[harmonic transition-state theory on RPBE//rev-vdW-DF2] elementary step CH3CH(CH3)OH* → CH3CH(CH3)O* + H* on CO-covered Ir(111) with 7.8 preadsorbed CO per nm², surface cell area 1.03 nm² (remark: the layer rearranges into a higher form than its reference, and a lower one may exist; any barrier to entering the layer is left out; may be too fast, as any rise to the separated fragments isn't counted): log10 of the reactive sticking coefficient at 300 °C, neglecting site blocking by the layer = -21.6
[harmonic transition-state theory on optB88-vdW//rev-vdW-DF2] reaction Ru(hfac)2(CO)2* → Ru(CF3C(O)CC(CF3)O)(hfac)(CO)2* + H* on Ru(0001) precovered with 5.0 O per nm², 1.59 nm² cell, hfac: hexafluoroacetylacetonate (remark: the same calculation in rev-vdW-DF2 missed its lab check on clean surfaces' barriers; the barrier may be too high, as the path starts above the reactants' lowest state; any barrier to entering the layer is left out; may be too fast, as any rise to the separated fragments isn't counted): log10 of the reactive sticking coefficient at 300 °C, neglecting site blocking by the layer = 0.0
[harmonic transition-state theory on optB88-vdW//rev-vdW-DF2] H2O2(ad) → 2 OH(ad) on Rh(111) (CO precoverage: 9.9 nm⁻²), surface cell area 1.01 nm² (remark: the same calculation in rev-vdW-DF2 missed its lab check on clean surfaces' barriers; any barrier to entering the layer is left out): log10 of the reactive sticking coefficient at 300 °C, neglecting site blocking by the layer = -0.1
[harmonic transition-state theory on optB88-vdW//rev-vdW-DF2] the reaction MoCp2Cl2* → Mo(cyclo[CCHCHCHCH])CpCl2* + H* on Mo(110) precovered with 1.7 (Cp) per nm², 1.75 nm² cell (remark: the same calculation in rev-vdW-DF2 missed its lab check on clean surfaces' barriers; the barrier may be too low, as DFT didn't follow the whole path; any barrier to entering the layer is left out; may be too fast, as any rise to the separated fragments isn't counted): log10 of the reactive sticking coefficient at 300 °C, neglecting site blocking by the layer = 0.0
[harmonic transition-state theory on rev-vdW-DF2] reaction Si3H8* → SiH3SiH2SiH2* + H* on Si-terminated tetragonal WSi2(112) precovered with 9.6 CO per nm², surface cell area 1.24 nm² (remark: this method missed its lab check on clean surfaces' barriers; the layer has a lower arrangement that the search missed; the surface itself rearranges; counts from the reactant's rearranged layer; the top may be too high, as its layer is in a higher form than the reactant's; the search may have missed a lower arrangement of the layer; may include a further rebuilding of the surface; the layer is metastable; only an estimate, as no saddle converged): log10 of the reactive sticking coefficient at 300 °C, neglecting site blocking by the layer = -13.5
[harmonic transition-state theory on r2SCAN+rVV10//rev-vdW-DF2] N,N'-dimethylacetamidinate detachment from adsorbed Al(Me-amd)Cl2 on aluminum-terminated RuAl(100), leaving AlCl2* and Me-amd*, Me-amd: N,N'-dimethylacetamidinate (remark: the same calculation in rev-vdW-DF2 missed its lab check on barriers): log10 of the reaction probability per incident gas molecule at 300 °C = -0.3
[harmonic transition-state theory on optB88-vdW//rev-vdW-DF2] the reaction TiCpCl3* → TiCpCl2* + Cl* on Si-terminated C54-TiSi2(111) precovered with 7.3 CH3 per nm², 1.36 nm² cell (remark: the same calculation in rev-vdW-DF2 missed its lab check on clean surfaces' barriers; the barrier may be too high, as the path starts above the reactants' lowest state; the surface itself rearranges; counts from the reactant's rearranged layer; the top may be too high, as its layer is in a higher form than the reactant's; may include a further rebuilding of the surface; may be too fast, as any rise to the separated fragments isn't counted): log10 of the reactive sticking coefficient at 300 °C, neglecting site blocking by the layer = -8.4